- orthorhombic barium terbium cobalt oxide (BaTb$_2$CoO$_5$) (Immm, #71): r2SCAN, Reuss's bound at 300 K Reuss bulk modulus at 300 K by r2SCAN 137.3 GPa
- Y3Ir (Pnma): DFT-r2SCAN density 7.01 g/cm³, energy above competing phases 2 meV/atom, cohesive energy 5.47 eV/atom, states at Fermi level 0.98 per eV per atom
- hexagonal sodium tantalum oxide (Na$_2$Ta$_3$O$_6$) (P-62m, #189): r2SCAN+rVV10, from the optical spectrum plasma energy of the free electrons 2.32 eV
- rhombohedral calcium hafnium zirconium nitride (Ca$_2$HfZrN$_4$) (R-3m, #166): DFT-r2SCAN volume 13.1 Å³/atom